Calculated properties

As$_{4}$SiSr$_{4}$ (P-43n); hybrid DFT (HSE06); computed E$_{g}$^dir 1.73 eV
CoGaSe$_{8}$V$_{3}$ (R3m); Boltzmann equation in r2SCAN; wave-like tunneling fraction of the lattice thermal conductivity at 300 K from the Boltzmann transport equation with r2SCAN 1.91 %; average phonon broadening relative to mode frequency at 300 K from the BTE with the r2SCAN functional 1.15 %